{"compound": "monoclinic Li3Mg2WO6", "space_group": "C2/m", "method": "r²SCAN+U", "heat of formation [eV per atom]": -2.52}
{"compound": "monoclinic Sc2WMoC3", "space_group": "Cm", "method": "r²SCAN", "interband part of Im ε(ω) at a photon energy of 0.5 eV": 42, "interband part of Im ε(ω) at a photon energy of 0.75 eV": 45, "interband part of Im ε(ω) at a photon energy of 1 eV": 36, "interband part of Im ε(ω) at a photon energy of 1.25 eV": 25, "interband part of Im ε(ω) at a photon energy of 1.5 eV": 21, "interband part of Im ε(ω) at a photon energy of 2 eV": 14}